Computed values

[PBEsol + Boltzmann transport with a constant mean free path] RhYB₄ [Pbam], after r2SCAN structural relaxation, unit cell with c < a < b (remark: the same calculation in r2SCAN missed its lab check; the mean Hall coefficient's sign depends on the scattering that is assumed): ordinary weak-field Hall coefficient at 295 K (negative if electron-like) (field along a) = -1.99 ×10⁻¹⁰ m³/C, ordinary weak-field Hall coefficient at 295 K (negative if electron-like) (field along b) = 3.83 ×10⁻¹⁰ m³/C, ordinary weak-field Hall coefficient at 295 K (negative if electron-like) (field along c) = -4.82 ×10⁻¹⁰ m³/C, ordinary weak-field Hall coefficient at 295 K (negative if electron-like) (averaged over directions) = -0.992 ×10⁻¹⁰ m³/C
[LAK + Boltzmann transport with a constant mean free path] InLi₂ [Cmcm], after r2SCAN structural relaxation, unit cell with c < a < b (remark: the same calculation in r2SCAN missed its lab check): ordinary weak-field Hall coefficient at 295 K (negative if electron-like) (field along a) = 3.62 ×10⁻¹⁰ m³/C, ordinary weak-field Hall coefficient at 295 K (negative if electron-like) (field along b) = 2.27 ×10⁻¹⁰ m³/C, ordinary weak-field Hall coefficient at 295 K (negative if electron-like) (field along c) = 1.61 ×10⁻¹⁰ m³/C, ordinary weak-field Hall coefficient at 295 K (negative if electron-like) (averaged over directions) = 2.50 ×10⁻¹⁰ m³/C
[LAK + Boltzmann transport with a constant relaxation time] B2 ScPt [Pm-3m], r2SCAN structure (remark: the same calculation in r2SCAN missed its lab check on Hall coefficients for a constant mean free path; the lattice has imaginary phonons at 295 K in one or more functionals): ordinary weak-field Hall coefficient at 295 K (negative if electron-like) = 0.108 ×10⁻¹⁰ m³/C
[r²SCAN+SOC + Boltzmann transport with a constant relaxation time] OsGe₂ [C2/m], r2SCAN-relaxed structure, b < c < a (remark: the same calculation in r2SCAN missed its lab check on Hall coefficients for a constant mean free path; its Fermi surface is small, so slight doping could change this greatly; it has a gap, or nearly one, in some functional, so may be no metal; a component's sign depends on the scattering that is assumed; so anisotropic that a polycrystal's value can lie far from the mean): ordinary weak-field Hall coefficient at 295 K (negative if electron-like) (averaged over directions) = 47.7 ×10⁻¹⁰ m³/C
[r²SCAN + Boltzmann transport with a constant relaxation time] TiReSi [P-62m], r2SCAN structure (remark: this method missed its lab check on Hall coefficients for a constant mean free path; so anisotropic that a polycrystal's value can lie far from the mean): ordinary weak-field Hall coefficient at 295 K (negative if electron-like) (field along a) = 8.96 ×10⁻¹⁰ m³/C, ordinary weak-field Hall coefficient at 295 K (negative if electron-like) (field along c) = 18.3 ×10⁻¹⁰ m³/C, ordinary weak-field Hall coefficient at 295 K (negative if electron-like) (averaged over directions) = 12.1 ×10⁻¹⁰ m³/C
[r²SCAN + Boltzmann transport with a constant relaxation time] cubic NiP₂, r²SCAN geometry (remark: this method missed its lab check on Hall coefficients for a constant mean free path; its Fermi surface is small, so slight doping could change this greatly; it has a gap, or nearly one, in some functional, so may be no metal): ordinary weak-field Hall coefficient at 295 K (negative if electron-like) = 426 ×10⁻¹⁰ m³/C
[LAK + Boltzmann transport with a constant mean free path] GaPt₃ [P4/mbm], r²SCAN geometry (remark: the same calculation in r2SCAN missed its lab check; the mean Hall coefficient's sign depends on the scattering that is assumed): ordinary weak-field Hall coefficient at 295 K (negative if electron-like) (field along a) = -2.07 ×10⁻¹⁰ m³/C, ordinary weak-field Hall coefficient at 295 K (negative if electron-like) (field along c) = 0.205 ×10⁻¹⁰ m³/C, ordinary weak-field Hall coefficient at 295 K (negative if electron-like) (averaged over directions) = -1.31 ×10⁻¹⁰ m³/C
[PBEsol + Boltzmann transport with a constant relaxation time] C14 Mg₂Ca, r²SCAN geometry (remark: the same calculation in r2SCAN missed its lab check on Hall coefficients for a constant mean free path): ordinary weak-field Hall coefficient at 295 K (negative if electron-like) (field along a) = 1.29 ×10⁻¹⁰ m³/C, ordinary weak-field Hall coefficient at 295 K (negative if electron-like) (field along c) = 1.64 ×10⁻¹⁰ m³/C, ordinary weak-field Hall coefficient at 295 K (negative if electron-like) (averaged over directions) = 1.41 ×10⁻¹⁰ m³/C
[r²SCAN + Boltzmann transport with a constant mean free path] AuNaGe [Imm2], r2SCAN-optimized geometry with lattice parameters a < b < c (remark: this method missed its lab check; so anisotropic that a polycrystal's value can lie far from the mean): ordinary weak-field Hall coefficient at 295 K (negative if electron-like) (field along a) = 1.96 ×10⁻¹⁰ m³/C, ordinary weak-field Hall coefficient at 295 K (negative if electron-like) (field along b) = 2.23 ×10⁻¹⁰ m³/C, ordinary weak-field Hall coefficient at 295 K (negative if electron-like) (field along c) = 4.33 ×10⁻¹⁰ m³/C, ordinary weak-field Hall coefficient at 295 K (negative if electron-like) (averaged over directions) = 2.84 ×10⁻¹⁰ m³/C
[r²SCAN + Boltzmann transport with a constant mean free path] PdSc [Pm3̄m], r²SCAN geometry (remark: this method missed its lab check): ordinary weak-field Hall coefficient at 295 K (negative if electron-like) = -0.466 ×10⁻¹⁰ m³/C
[LAK + Boltzmann transport with a constant relaxation time] TlPdLa [P6̄2m], r²SCAN geometry (remark: the same calculation in r2SCAN missed its lab check on Hall coefficients for a constant mean free path; so anisotropic that a polycrystal's value can lie far from the mean): ordinary weak-field Hall coefficient at 295 K (negative if electron-like) (field along a) = 2.98 ×10⁻¹⁰ m³/C, ordinary weak-field Hall coefficient at 295 K (negative if electron-like) (field along c) = 9.20 ×10⁻¹⁰ m³/C, ordinary weak-field Hall coefficient at 295 K (negative if electron-like) (averaged over directions) = 5.06 ×10⁻¹⁰ m³/C
[HSE06 + Boltzmann transport with a constant mean free path] VYB₄ [Pbam], after r2SCAN structural relaxation, unit cell with c < a < b (remark: the same calculation in r2SCAN missed its lab check; so anisotropic that a polycrystal's value can lie far from the mean): ordinary weak-field Hall coefficient at 295 K (negative if electron-like) (field along a) = -24.5 ×10⁻¹⁰ m³/C, ordinary weak-field Hall coefficient at 295 K (negative if electron-like) (field along b) = -21.1 ×10⁻¹⁰ m³/C, ordinary weak-field Hall coefficient at 295 K (negative if electron-like) (field along c) = 24.5 ×10⁻¹⁰ m³/C, ordinary weak-field Hall coefficient at 295 K (negative if electron-like) (averaged over directions) = -7.04 ×10⁻¹⁰ m³/C
[HSE06 + Boltzmann transport with a constant mean free path] FeSi-type SnRh, r²SCAN geometry (remark: the same calculation in r2SCAN missed its lab check; the mean Hall coefficient's sign depends on the scattering that is assumed): ordinary weak-field Hall coefficient at 295 K (negative if electron-like) = 28.3 ×10⁻¹⁰ m³/C
[r²SCAN + Boltzmann transport with a constant relaxation time] In₂IrBa [Cmcm], r2SCAN-optimized geometry with lattice parameters a < c < b (remark: this method missed its lab check on Hall coefficients for a constant mean free path; a component's sign depends on the scattering that is assumed; so anisotropic that a polycrystal's value can lie far from the mean): ordinary weak-field Hall coefficient at 295 K (negative if electron-like) (field along a) = 0.963 ×10⁻¹⁰ m³/C, ordinary weak-field Hall coefficient at 295 K (negative if electron-like) (field along b) = 4.59 ×10⁻¹⁰ m³/C, ordinary weak-field Hall coefficient at 295 K (negative if electron-like) (field along c) = 3.80 ×10⁻¹⁰ m³/C, ordinary weak-field Hall coefficient at 295 K (negative if electron-like) (averaged over directions) = 3.12 ×10⁻¹⁰ m³/C
[r²SCAN + Boltzmann transport with a constant mean free path] Al₄Pt₁₃Y₆ [Im3̄m], r²SCAN geometry (remark: this method missed its lab check): ordinary weak-field Hall coefficient at 295 K (negative if electron-like) = 4.79 ×10⁻¹⁰ m³/C
[PBEsol + Boltzmann transport with electron-phonon scattering] In₂RuLi [Fm3̄m] (remark: the same calculation in r2SCAN missed its lab check on Hall coefficients for a constant mean free path): ordinary weak-field Hall coefficient at 295 K (negative if electron-like) = 0.434 ×10⁻¹⁰ m³/C, phonon-limited Hall mobility at 295 K = 4.3 cm²/(V s)